According to r2SCAN+rVV10, an isolated slab with 8 metal-atom layers built from bulk P42/nmc HfO2 in the (112) orientation (top and bottom surfaces each with 1 H2O added per 36 Å², Miller indices of the 3.6 × 3.6 × 5.2 Å cell) (remark: not checked against measurements; it may have no barrier to the lower form; sensitive to the arrangement of H; only metastable) has a layer-averaged bond length for cation layer 1 (layer 1 at the face with the higher vacuum level) of 2.075 Å, a layer-averaged bond length for cation layer 2 (layer 1 at the face with the higher vacuum level) of 2.102 Å, a layer-averaged bond length for cation layer 3 (layer 1 at the face with the higher vacuum level) of 2.166 Å, a layer-averaged bond length for cation layer 4 (layer 1 at the face with the higher vacuum level) of 2.122 Å, a layer-averaged bond length for cation layer 5 (layer 1 at the face with the higher vacuum level) of 2.128 Å and a layer-averaged bond length for cation layer 6 (layer 1 at the face with the higher vacuum level) of 2.158 Å.
At the r2SCAN+rVV10 level, an isolated slab with 5 metal-atom layers built from bulk P42/nmc ZrO2 in the (101) orientation (Miller indices based on a 3.6 × 3.6 × 5.2 Å unit cell, each surface carrying 1 extra O in peroxide form per 45 Å² cell) (remark: not checked against measurements) shows a ⟨d_bond⟩ in cation layer 1 from the surface (both faces averaged) of 2.148 Å, a ⟨d_bond⟩ in cation layer 2 from the surface (both faces averaged) of 2.165 Å and a ⟨d_bond⟩ in cation layer 3 from the surface (both faces averaged) of 2.165 Å.
At the r2SCAN+rVV10 level, anatase TiO2 (101) (bulk I41/amd, free-standing slab, 4 cation layers) (2×1 surface unit cell, area 39 Å², HCl adsorbed on both sides, 2 on each) (remark: not checked against measurements) shows a ⟨d_bond⟩ in cation layer 1 from the surface (both faces averaged) of 1.985 Å and a ⟨d_bond⟩ in cation layer 2 from the surface (both faces averaged) of 1.946 Å.
According to r2SCAN+rVV10, an unsupported 7-cation-layer (101) slab cleaved from ferroelectric o-Hf0.5Zr0.5O2 (Pca21) (spontaneous polarization along c, Hf/Zr/Hf/Zr plane sequence, bare slab) (remark: not checked against measurements) has an average bond length in cation layer 1 from the positive polar surface of 2.063 Å, an average bond length in cation layer 2 from the positive polar surface of 2.128 Å, an average bond length in cation layer 3 from the positive polar surface of 2.131 Å, an average bond length in cation layer 4 from the positive polar surface of 2.123 Å, an average bond length in cation layer 5 from the positive polar surface of 2.135 Å and an average bond length in cation layer 6 from the positive polar surface of 2.108 Å.
According to r2SCAN+rVV10, a free-standing (010) nanosheet of β-Ga2O3 (C2/m) containing 10 layers of cations (top and bottom surfaces each with 7 H2O added per 69 Å², Miller indices of the 12.2 × 3.0 × 5.8 Å cell) (remark: not checked against measurements) has a ⟨d_bond⟩ in cation layer 1 from the surface (both faces averaged) of 1.923 Å, a ⟨d_bond⟩ in cation layer 2 from the surface (both faces averaged) of 1.927 Å, a ⟨d_bond⟩ in cation layer 3 from the surface (both faces averaged) of 1.929 Å, a ⟨d_bond⟩ in cation layer 4 from the surface (both faces averaged) of 1.930 Å and a ⟨d_bond⟩ in cation layer 5 from the surface (both faces averaged) of 1.930 Å.
According to r2SCAN+rVV10, a freestanding GaN thin film with (11-20) orientation and 10 cation layers derived from the wurtzite structure (P63mc) (equilibrium in-plane lattice, per-area values based on the as-cut area, adsorbate-free) (remark: not checked against measurements) has a ⟨d_bond⟩ in cation layer 1 from the surface (both faces averaged) of 1.869 Å, a ⟨d_bond⟩ in cation layer 2 from the surface (both faces averaged) of 1.947 Å, a ⟨d_bond⟩ in cation layer 3 from the surface (both faces averaged) of 1.957 Å, a ⟨d_bond⟩ in cation layer 4 from the surface (both faces averaged) of 1.950 Å and a ⟨d_bond⟩ in cation layer 5 from the surface (both faces averaged) of 1.951 Å.